[PBEsol at r2SCAN's lattice] baddeleyite (zirconium(IV) oxide), C_O-Nb_Zr, q = -2, 4-coordinate O site, point group C1: d(C–Nb) at the defect = 2.010 Å
[DFT-PBEsol] cobalt metal (No. 225), [010]-oriented step edge on the (100) face, non-reconstructed (401) vicinal slab, 1 ML step height, 6.9 Å terrace width (remark: such dipoles came out smaller than the few measured ones): step dipole per period along the edge (positive values lower the work function) = 0.181 D
[DD-PBE0 on HSE06 geometries] elemental silicon, Sn_Si-Co_i, charge +1, spin 1, about C2v symmetry, nucleus: Co with 9 Si at 2.40 to 2.77 Å and 1 Sn at 2.85 Å, part of the defect and with the most spin (remark: not checked against measurements): CQ(⁵⁹Co) = -13.5 MHz
[DFT-r2SCAN] amorphous In-Ga oxide (In:Ga = 1:2), Ga atom (bonded to 4 O; 3.27 Å from the defect) at interstitial H (charge -1; as H on metal; nearest metals Ga at 1.5 Å, Ga at 1.9 Å, Ga at 2.8 Å, In at 3.0 Å and Ga at 3.1 Å) (remark: such values missed their lab check; a learned potential made the glass; usually not the lowest form at this charge; the sign means little, as η is near 1): ⁷¹Ga quadrupolar coupling constant C_Q = -11.5 MHz, EFG asymmetry parameter η = 0.94
[DFT-PBEsol] β-Si3N4(0001) with surface densities of 6.0 nm⁻² for NH2 and 6.0 nm⁻² for NH, band of the N-H stretch of weakly hydrogen-bonded NH bonded to Ru and Si (one mode per cell) at the reacting site after the step N-H* + RuCp2 → N-Ru(C5H5)* + CpH, A_cell = 1.5 nm² (remark: such values missed their lab check in r2SCAN+rVV10; the product may have lower forms): vibrational frequency in the harmonic approximation = 3432 cm⁻¹
[r2SCAN+rVV10] HfO2:(Al,W) in the polar Pca2₁ phase, on 12.5% and 6.25% of cation sites respectively, fully relaxed, single Hf26Al4W2O64 SQS: Bader charge of Al (average) = 2.60 e, Bader charge of Hf (average) = 2.73 e, Bader charge of W (average) = 3.13 e, Bader charge of O (average) = -1.37 e
[DFT-PBEsol] magnesium monoxide, Sb_Mg defect, q = -1: on-site force constant of Sb along the softest direction = 11.4 eV/Å², on-site IFC of Sb (intermediate axis) = 16.3 eV/Å², maximum principal value of the onsite force-constant tensor Φii of the antimony atom = 16.3 eV/Å²
[harmonic transition-state theory on RPBE//rev-vdW-DF2] the reaction Al(EtCp)I* → AlI* + (EtCp)* on Al-terminated Ni2Al3(10-11) (remark: no saddle, as the path falls straight to the products): log10 of the forward rate coefficient in s⁻¹ at 200 °C = 11.4, log10 of the forward rate coefficient in s⁻¹ at 300 °C = 11.6, log10 of the forward rate coefficient in s⁻¹ at 400 °C = 11.8, log₁₀(k_−1/s⁻¹), reverse step, per site with θ = 1 for each reacting adsorbate, T = 300 °C = 5.0
[TASK on r2SCAN geometries] F-43m ZnTe containing 5.6×10²⁰ cm⁻³ of P_Te defects (3.12% of Te sites), regular array of uncharged dopant atoms, r2SCAN+rVV10-optimized cell of the undoped host, spin-orbit effects omitted (remark: the same calculation in HSE06 missed its lab check): optical band gap widening of the undoped host with the same number of holes in the rigid-band model = 0.281 eV, Drude effective mass for an equal density of holes in the rigid bands of the undoped host = 0.518 mₑ, bare plasma frequency ωp of the pristine host under rigid-band p-type doping to the same carrier density = 1.22 eV
[r2SCAN ΔSCF on HSE06 geometries] GeO2 film on the Ge(001) substrate, Ge atom (bonded to 1 F at 1.73 Å, 1 O at 1.74 Å and 2 Ge at 2.43 to 2.47 Å; bonded to the added F; 0.9 Å into the Ge from the interface) at a Ge dangling bond (backed by two Ge and one O) with added F (charge 0; 0.1 Å into the Ge from the interface) in a stack (remark: atoms' shifts narrowly missed their lab check; one small model of the interface): EB(Ge 2p, with defect) − EB(Ge 2p, same atom without defect) = 0.54 eV
[HSE06 on r2SCAN geometries] amorphous In-Ga-O with In:Ga = 2:1, O atom (bonded to 4 In at 2.08 to 2.33 Å), quenched sample no. 8, free of defects (remark: such values missed their lab check; a learned potential made the glass): ¹⁷O NMR quadrupolar coupling parameter C_Q = 3.30 MHz
[optB88-vdW//rev-vdW-DF2] C2H5 adsorbed on Ru(0001) with an Cl precoverage of 5.9 nm⁻², lateral cell area: 1.02 nm² (remark: the same calculation in rev-vdW-DF2 missed its lab check on clean surfaces): formation energy (reference species: CH4(g), H2(g)) = 1.04 eV, ΔE_ads relative to the clean surface (positive = weaker adsorption) = 0.21 eV
[DD-PBE0 on HSE06 geometries] aluminium nitride, B_Al-B_Al, q = +1, S = 1/2, approximately C1 symmetry: integrated spin density summed over all Al sites = 0.01 electrons, integrated spin density summed over all B sites = -0.01 electrons, integrated spin density summed over all N sites = 0.99 electrons
[optB88-vdW//rev-vdW-DF2] ZrCl4 adsorbed on Al-terminated D023-ZrAl3(110) (remark: the same calculation in rev-vdW-DF2 missed its lab check on binding energies): harmonic-oscillator adsorption free energy at 10 Pa, 200 °C = -1.07 eV, harmonic-oscillator adsorption free energy at 10 Pa, 300 °C = -0.80 eV, harmonic-oscillator adsorption free energy at 10 Pa, 400 °C = -0.53 eV
[PBE0-D3(BJ)//ωB97X-D3(BJ)] the product complex of the gas-phase ligand exchange MoH(O)2I + SiH4 → MoH2(O)2 + SiH3I, singlet (remark: not checked against measurements): enthalpy change from the free reactants at 298 K = 18.8 kJ mol⁻¹
[r2SCAN on r2SCAN+rVV10 geometries] pristine (010) facet of Pnma NiSi (smallest lattice constant b), C atom (bonded to H and 2 C, and to Si of the surface; one of 2 alike) of intact adsorbed CoCp(CO)2, adsorbate coverage of 0.89 per nm² (remark: the thin slab distorts; the surface is metastable, as it has a lower form; partly dissociated, with a bond stretched by over 18%): atoms-in-molecules (AIM) charge on C in the ground state = -0.58 e, atoms-in-molecules (AIM) charge on C with the core vacancy present and its charge counted = -1.24 e, adsorbate Bader electron gain in the core-hole state (overstates charge transfer) = 0.75, range (max − min) of C 1s shifts over like atoms in the initial-state approximation = 0.21 eV